r2SCAN+U predicts that Fr3CrF7 in No. 55 has an E_above_hull of 0.0 meV per atom, a ρ_calc of 6.12 g/cm3 and an E_form (SOC) of -2.928 eV atom⁻¹.
DFT (r2SCAN) gives Ta5Cu4Si4 in No. 87 a N(EF) of 0.25 per eV per atom.
DFT (r2SCAN) predicts that Ca11Ga7 in Fm-3m has an average volume per atom of 28.6 Å³/atom.
r2SCAN+rVV10 gives BiAlS3 in P21/c a B0 of 28 GPa.